Computed values

## Y5Ga3 (space group P4/ncc), (101) surface plane, Y termination above a half layer of Ga, Y and 2 Ga
DFT (r2SCAN) results
vacuum work function: 3.37 eV

## BaAuSn3 (space group I4mm), (112) surface plane, Sn termination above BaSn2
DFT (r2SCAN) results
vacuum work function: 3.80 eV

## Y5Pt2Sb (space group I4/mcm), (110) surface plane, Y4Pt2 termination above Pt
DFT (r2SCAN) results
vacuum work function: 3.25 eV

## YPdPt2 (space group P4/mmm), (100) surface plane, YPt termination above PdPt
DFT (r2SCAN) results
vacuum work function: 3.83 eV

## Ca2Fe2Si2C (space group C2/m), (100) surface plane, Ca termination above C
DFT (r2SCAN) results
vacuum work function: 2.55 eV

## ErGa (space group Cmcm), (010) surface plane, Er termination above Ga
DFT (r2SCAN) results
vacuum work function: 3.03 eV

## Sr7Os4O19 (space group C2/m), (010) surface plane, a half layer of O termination above Sr7Os4O7, 12 O and Sr7Os4O7
DFT (r2SCAN) results
vacuum work function: 4.53 eV

## MnPd7 (space group Cmmm), (010) surface plane, 2 Pd termination above 2 Pd and MnPd
DFT (r2SCAN) results
vacuum work function: 4.69 eV